DFT results

formula; symmetry; system; theory; remark; substitution energy [eV]
Ba₃Au₃Ag₂; P2₁/m; Pd_Ag, 1 out of 8; rev-vdW-DF2; doubtful: it includes the strain energy of another functional's geometry; -0.26
SrWO4; C2/c; Ga substituting for W, 1 in 4; DFT-PBEsol; doubtful: it relaxed to a cell whose proportions differ from the given one's by over 8%; 9.15